Calculated properties

Within PBEsol+DMFT, the yttrium titanium aluminum carbide Y2TiAlC in P4/mmm is found to have a largest lasting magnetic moment of any d shell in the paramagnetic regime of 0.411 μB, a maximum equal-time d-shell moment of 1.597 μB and a quasiparticle mass enhancement factor m*/mb of 1.284.